DFT results

We ran LDA on Sn2C (Imma) and found that its V/N is 19.7 Å³/atom.
We ran PBEsol on tetragonal ZnHgCoCr (P4mm, no. 99) (P = 8 GPa) and found that its V/N is 13.6 Å³/atom.
When B2 TiCo (Pm-3m) (-0.75% uniaxial strain along [111]) is calculated with LDA (remark: doubtful), the V/N is 12.2 Å³/atom.
We ran PBE on Hf4Ge3Sn (R3m) and found that its V/N is 21.4 Å³/atom.